Computed values

Within r2SCAN meta-GGA, a near-interface N dangling bond back-bonded to two Si for Si2N2O on Si(001) (0.9 Å into the amorphous Si2N2O from interface 1, total charge +1, reaction: N-H → bare N + H in a nearby bond) (remark: one path at one site in one model; not checked against measurements) is found to have an E_‡ relative to the neutral passivated site and a separate hole at the Si VBM of 2.59 eV and a ΔEFS vs. neutral passivated site and a hole at the Si valence band maximum of 2.04 eV.